DFT results

We ran HSE06 on a regular Si-Si bond with added H near the interface of SiO₂ on Si₀.₇₅Ge₀.₂₅(001) strained to Si (at a depth of 1.6 Å in the Si₀.₇₅Ge₀.₂₅ from interface 1) (remark: one site in one model; not checked against measurements) and found that its Eb,H (positive if bound) w.r.t. interstitial H 8.3 Å into Si₀.₇₅Ge₀.₂₅ at EF = EV(Si₀.₇₅Ge₀.₂₅) is 0.40 eV and its H binding energy, interstitial reference 8.3 Å into the Si₀.₇₅Ge₀.₂₅ (positive = bound), EF at the Si₀.₇₅Ge₀.₂₅ midgap is 0.39 eV.